First-principles data

Formula	Space group	Case	Theory	Result
Hg2SeTe	#59	-	rSCAN	N(E) within ~0.2 eV of EF 0.519 states/eV per atom
metallic silver	-	-	WC	N(E) within ~0.2 eV of EF 0.264 states/eV per atom; average electron speed at the Fermi level 14.16 10⁵ m/s
TlKIn2O2	Cm	at 4 GPa	DFT-r2SCAN	N(E) within ~0.2 eV of EF 0.080 states/eV per atom
RuCr4	#87	biaxially strained by -2% in the (100) plane	DFT-PBEsol	N(E) within ~0.2 eV of EF 1.119 states/eV per atom; ΔE vs. the undeformed cell 14.12 meV/atom; average in-plane stress (σxx + σyy)/2 (tensile > 0) -9.963 GPa
AlTaSi	#151	-	LDA (VWN)	N(E) within ~0.2 eV of EF 0.447 states/eV per atom
Ga2Ir2Mg	#127	at a pressure of 3 GPa	SCAN	N(E) within ~0.2 eV of EF 0.233 states/eV per atom
NbPtSe3Te	Cm	-	SCAN+rVV10	N(E) within ~0.2 eV of EF 0.515 states/eV per atom
TbPtAs	F-43m	-	DFT-r2SCAN	N(E) within ~0.2 eV of EF 0.016 states/eV per atom; maximum spin magnetic moment on a single atom 5.875 μB